optB88-vdW//rev-vdW-DF2 predicts that the reaction Ru(EtCp)(dmpd)* → Ru(dmpd)* + (EtCp)* on Ru(0001) precovered with 10.1 H per nm² (1.59 nm² cell, dmpd: 2,4-dimethylpentadienyl) (remark: the same calculation in rev-vdW-DF2 missed its lab check on clean surfaces' barriers; the layer rearranges into a higher form than its reference, and a lower one may exist; the search may have missed a lower arrangement of the layer; DFT didn't follow the whole path; the saddle is mainly another motion than the bond's breaking; the clean surface's value is doubtful) has an energy of the transition state less that on the clean surface, both relative to the gas of 0.80 eV.
r2SCAN+rVV10//rev-vdW-DF2 predicts that the reaction MoH2Cp2* → MoH2(cyclo[CCHCHCHCH])(Cp)* + H* on Mo(110) precovered with 1.1 (Cp) per nm² (slab cell with a surface area of 1.75 nm²) (remark: the same calculation in rev-vdW-DF2 missed its lab check on clean surfaces' barriers; the clean surface's value is doubtful) has an energy of the transition state less that on the clean surface, both relative to the gas of 0.31 eV.
RPBE//rev-vdW-DF2 gives the reaction Rh(cod)(Cp)* + O* → Rh(cyclo[CH2CH2CHCHCH2CHCHCH])(Cp)* + OH* on Rh(111) precovered with 5.1 O per nm² (1.57 nm² cell, cod: 1,5-cyclooctadiene) (remark: the clean surface's cell may differ in width; it binds differently on the clean surface) an energy of the transition state less that on the clean surface, both relative to the gas of 0.32 eV.
optB88-vdW//rev-vdW-DF2 predicts that the reaction Cu(hfac)(vtms)* → Cu(CF3C(O)CC(CF3)O)(vtms)* + H* on Al-terminated θ-CuAl2(001) precovered with 15.9 Al per nm² (1.83 nm² cell, hfac: hexafluoroacetylacetonate, vtms: vinyltrimethylsilane, SiC5H12) (remark: the same calculation in rev-vdW-DF2 missed its lab check on clean surfaces' barriers; the barrier may be far too high, as the path may not begin at the reactant's lowest pose; the clean surface was searched harder than the layer) has an energy of the transition state less that on the clean surface, both relative to the gas of 1.41 eV.
RPBE//rev-vdW-DF2 predicts that SiH$_{3}$Cl(ads) → SiH$_{2}$Cl(ads) + H(ads) on MoSi$_{2}$(112) (tetragonal, Si termination, F precoverage 14.5 nm⁻²) (slab cell with a surface area of 1.24 nm²) (remark: the layer has a lower arrangement that the search missed; the surface itself rearranges; the layer rearranges into a higher form than its reference, and a lower one may exist; may include a further rebuilding of the surface; it binds differently on the clean surface) has an energy of the transition state less that on the clean surface, both relative to the gas of 1.66 eV.
RPBE//rev-vdW-DF2 predicts that Si$_{2}$H$_{6}$(ads) → SiH$_{3}$SiH$_{2}$(ads) + H(ads) on TiSi$_{2}$(111) (C54 phase, Si termination, Si precoverage 8.8 nm⁻²) (slab cell with a surface area of 1.36 nm²) (remark: it binds differently on the clean surface) has an energy of the transition state less that on the clean surface, both relative to the gas of 0.95 eV.
optB88-vdW//rev-vdW-DF2 predicts that the reaction Ni(iPr-amd)2* → Ni(CH3CH(CH3)NC(CH3)NC(CH3)CH3)(iPr-amd)* + H* on Al/Ni-terminated NiAl(110) precovered with 12.2 Al per nm² (1.64 nm² cell, iPr-amd: N,N'-diisopropylacetamidinate) (remark: the same calculation in rev-vdW-DF2 missed its lab check on clean surfaces' barriers; the surface itself rearranges; the clean surface was searched harder than the layer) has an energy of the transition state less that on the clean surface, both relative to the gas of -1.56 eV.
r2SCAN+rVV10//rev-vdW-DF2 predicts that the decomposition of surface-bound H$_{2}$ to 2 surface-bound hydrogen atoms on Ir(111) already carrying 13.6 F per nm² (slab cell with a surface area of 1.03 nm²) (remark: the same calculation in rev-vdW-DF2 missed its lab check on clean surfaces' barriers; it binds differently on the clean surface; the clean surface's value is doubtful) has an energy of the transition state less that on the clean surface, both relative to the gas of -0.69 eV.